W at the Σ13 (31-40)[0001] symmetric tilt grain boundary in hcp Ru (most stable site, one solute atom per 0.83 nm²) was studied in r2SCAN meta-GGA, where its shortest W–Ru interatomic distance involving the solute equals 2.60 Å, its W solute charge from Bader analysis equals 0.88 e and its Voronoi polyhedral volume of the W solute atom equals 14.0 Å³.